DFT results

Formula, Case, Method, Remark, Result
reaction Me-amd* + O* → CH3NC(CH3)NCH2* + OH* on Ru(10-11), "Me-amd: N,N'-dimethylacetamidinate", harmonic transition-state theory on optB88-vdW//rev-vdW-DF2, the same calculation in rev-vdW-DF2 missed its lab check on barriers, "log10(k_f/s⁻¹) at 200 °C, per site at unit coverages -2.1; log10(k_f/s⁻¹) at 300 °C, per site at unit coverages 0.6; log10(k_f/s⁻¹) at 400 °C, per site at unit coverages 2.4; log₁₀(k_−1/s⁻¹), reverse step, per site with θ = 1 for each reacting adsorbate, T = 300 °C 1.5"
the reaction CH3C(O)2CHC(C)O* → CH3C(O)2CC(C)O* + H* on Mo(110), -, harmonic transition-state theory on r²SCAN+rVV10//rev-vdW-DF2, the same calculation in rev-vdW-DF2 missed its lab check on barriers, "log₁₀ of the forward rate constant k_f (s⁻¹) at 200 °C 0.4; log₁₀ of the forward rate constant k_f (s⁻¹) at 300 °C 2.6; log₁₀ of the forward rate constant k_f (s⁻¹) at 400 °C 4.2; log₁₀(k_−1/s⁻¹), reverse step, per site with θ = 1 for each reacting adsorbate, T = 300 °C 3.2"